First-principles data

We ran r2SCAN on an O atom (bonded to 1 Ga and 3 Zn; to 1 In and 2 Zn without the defect; 3.80 Å from the defect) at interstitial H (charge -1; as a hydroxyl; nearest metals Zn at 2.4 Å, In at 2.7 Å, Ga at 3.0 Å, Zn at 3.4 Å and Zn at 4.0 Å) in reduced-density amorphous InGaZnO4 (ρ = 4.75 g cm⁻³) (remark: such values missed their lab check; a learned potential made the glass; metals trap two of the electrons, and in HSE06 such forms are almost never as stable as charge +1; includes a lasting rearrangement of the glass) and found that its nuclear quadrupole coupling constant C_Q of ¹⁷O is 3.82 MHz and its η (EFG) is 0.80.